Calculated properties

Crystal & Symmetry & Method & Computed band gap E_g [eV] & observed \\
\hline
silver gallium telluride AgGaTe2 & P2_1/c & PBEsol & 0.4 & AgGaTe2 (chalcopyrite, I-42d): band gap = 1.32 eV (300 K) \\